TaPt (Cmcm) by r2SCAN → isotropic Poisson ratio (VRH) 0.382, isotropic aggregate V_P 4.244 km s⁻¹, isotropic aggregate V_S 1.858 km s⁻¹, Debye temperature derived from elastic moduli 244.9 K
Hf2Co3Al (Cmmm) by PBEsol → min. optical phonon freq. at Γ (imag. as negative) 88.20 1/cm